Computed values

Compound; Functional; Remark; Harmonic specific heat at 500 K [kJ/(kg K)]; Harmonic specific heat at 600 K [kJ/(kg K)]
amorphous Si₀.₆₅La₀.₃B₀.₀₅O₁.₄₄N₀.₂₅; r²SCAN+rVV10; a learned potential made the glass; 0.629; 0.664